Computed values

Within optB86b-vdW on r²SCAN geometries, Pt on N's site in TaN (P-62m) (remark: not checked against measurements; may not be converged with the cell's size) is found to have an E$_{sol}$(Pt) vs. bulk Pt and N$_{2}$ of 7.71 eV.